Computed values

hybrid DFT (HSE06) run on Li3O(NO3) (P63/mmc, hexagonal) finished: computed smallest direct band-gap energy Eg,dir = 2.03 eV
r²SCAN+rVV10 run on Ga2Ti2TaNbO12 (Cmm2, orthorhombic) finished: computed smallest direct band-gap energy Eg,dir = 2.22 eV
r²SCAN+rVV10 run on Cs2NaBiCl6 (Fm-3m, cubic) finished: computed smallest direct band-gap energy Eg,dir = 4.35 eV
r²SCANh run on TiGeWO6 (Cc) finished: computed smallest direct band-gap energy Eg,dir = 1.85 eV, ρ = 5.94 g cm⁻³
hybrid DFT (HSE06) run on KHg2AlTe4 (P3121, trigonal) finished: computed smallest direct band-gap energy Eg,dir = 1.83 eV
hybrid DFT (HSE06) run on (BF3)(SOF2)(CF4)2 (P1) finished: computed smallest direct band-gap energy Eg,dir = 7.59 eV
hybrid DFT (HSE06) run on Na3LaB2S6 (P21/c, monoclinic) finished: computed smallest direct band-gap energy Eg,dir = 3.73 eV, ρ = 2.54 g cm⁻³, formation energy with respect to competing phases = 27 meV atom⁻¹
hybrid DFT (HSE06) run on orthorhombic Lu2W3O12 finished: computed smallest direct band-gap energy Eg,dir = 6.29 eV